DFT results

According to r²SCAN+rVV10, Bi2Mn(TeO6)(SeO4)2 (P-31c) has a shear modulus G of 24 GPa and an elastic modulus of 64 GPa. According to DFT (r2SCAN), CaAlGeN3 (Cc, #9) has a shear modulus G of 50 GPa and an elastic modulus of 133 GPa. According to DFT (r2SCAN), Sr2TaN3 (C2/c, #15) has a shear modulus G of 41 GPa and an elastic modulus of 104 GPa. According to DFT (r2SCAN), Li2LaPt3 (P6/mmm, #191) has a shear modulus G of 47 GPa and an elastic modulus of 125 GPa. At the r²SCAN+rVV10 level, SnClF2 (Cm, #8) shows a shear modulus G of 16 GPa and an elastic modulus of 41 GPa. At the DFT (PBEsol) level, Zr7TiNi8CAs7 (Pm, #6) shows a shear modulus G of 80 GPa and an elastic modulus of 207 GPa. At the DFT (r2SCAN) level, Ti7Al13 (Pmmm, #47) shows a shear modulus G of 84 GPa and an elastic modulus of 202 GPa. According to DFT (PBEsol), Sc6B8NF (P3m1) has a shear modulus G of 138 GPa and an elastic modulus of 328 GPa.